[r2SCAN] Mg3Pb3Zn2S8 (C2/m), on the lattice of Mg3Cd3Zn2S8: directionally averaged hole effective mass (harmonic mean) = 0.499 m0